DFT results

* otherwise bare AlSb(110), reaction C(CH3)3* → H* + CH2C(CH3)2(g) (β-hydride elimination; the group's β H atom goes to a surface Sb atom that is bonded to its site) at two bonded surface atoms (Al-C(CH3)3 and bare Sb), 1.61 nm² simulation cell: transition-state theory on HSE06-D3(BJ)//r2SCAN+rVV10 (remark: not checked against measurements; a lower path may exist) log10 of the rate constant in s⁻¹ at 400 °C 0.6, log10 of the rate constant in s⁻¹ at 550 °C 2.9, log10 of the rate constant in s⁻¹ at 700 °C 4.5